Calculated properties

When a Ga vacancy near the SiO<sub>2</sub>/GaN(1-100) interface (in the GaN, 0.6 Å away from interface 2, site bonded to 3 nitrogen and 1 oxygen atoms) is calculated with TASK (remark: one site in one model; shallow levels aren't counted; includes a wider rearrangement of the stack; the carrier is trapped on other atoms nearby), the energetically favoured charge state with E<sub>F</sub> at the top of the GaN valence band is 3 e and the stable charge state for the Fermi level at the GaN conduction band minimum is -3 e.